At the DFT (PBE) level, Sm3Zn11 (Immm) shows a bulk modulus of 72 GPa.